DFT results

diffusion of the interstitial N along the (103)[010] symmetric tilt grain boundary in C11b MoSi2 by RPBE (remark: not checked against measurements) -> migration barrier along [010] 0.70 eV, migration barrier along [-301] 1.67 eV, migration barrier along the easiest direction, referenced to bulk -0.17 eV, migration barrier in the easiest direction minus the bulk's, plus the segregation energy -1.29 eV
diffusion of the interstitial F along the Σ3 (112)[1-10] symmetric tilt grain boundary in CsCl-type RhAl by PBEsol (remark: not checked against measurements) -> migration barrier along [1-10] 1.15 eV, migration barrier along [11-1] 1.46 eV, migration barrier along the easiest direction, referenced to bulk 0.66 eV, migration barrier in the easiest direction minus the bulk's, plus the segregation energy -0.85 eV
ruthenium monosilicide (RuSi) in Pm-3m, vacancy-assisted Cd migration, substituting for Si, as a complex with a vacant Si site by optB86b-vdW on r2SCAN geometries (remark: not checked against measurements; activation energies built on it missed their lab check) -> barrier to long-range 3D migration 2.00 eV, highest saddle-point energy for solute jumps, relative to the most stable solute–vacancy pair 2.00 eV
hafnium diboride (HfB2) in P6/mmm, migration of the Mn interstitial by RPBE on r2SCAN geometries (remark: not checked against measurements) -> E_m in the (001) plane 1.85 eV, barrier to long-range 3D migration 2.18 eV, ΔE (true interstitial − most stable form, on a host atom's site) 1.21 eV, direct interstitial hopping barrier (no intermediate substitutional configuration) 0.64 eV
hafnium carbide (HfC) in Fm-3m, migration of the In interstitial by r2SCAN (remark: not checked against measurements) -> barrier to long-range 3D migration 2.91 eV, formation energy of the highest transition state for In migration, referenced to bulk In 12.97 eV, ΔE (true interstitial − most stable form, on a host atom's site) 1.28 eV, direct interstitial hopping barrier (no intermediate substitutional configuration) 1.62 eV
cobalt disilicide (CoSi2) in Fm-3m, vacancy-assisted Y migration, substituting for Co, as a complex with a vacant Co site by r2SCAN (remark: not checked against measurements; activation energies built on it missed their lab check) -> barrier to long-range 3D migration 2.91 eV, highest saddle-point energy for solute jumps, relative to the most stable solute–vacancy pair 2.91 eV
diffusion of the pair of substitutional P and a vacancy on Si sites along the (011) twin boundary in C54 TiSi2, axes labelled shortest to longest as a, b, c by RPBE (remark: not checked against measurements) -> migration barrier along [100] 0.95 eV, migration barrier along [01-1] 0.95 eV, migration barrier along the easiest direction, referenced to bulk 0.34 eV, migration barrier in the easiest direction minus the bulk's, plus the segregation energy -0.08 eV
tungsten (W) in Pm-3n, vacancy-assisted Mo migration, substituting for W, as a complex with a vacant W site by optB86b-vdW on r2SCAN geometries (remark: not checked against measurements) -> migration energy along [100] 2.66 eV, upper limit on the migration energy for diffusion in all three dimensions 2.75 eV, highest saddle-point energy for solute jumps, relative to the most stable solute–vacancy pair 1.71 eV, E_b(solute–vacancy), with E_b > 0 for attraction -0.03 eV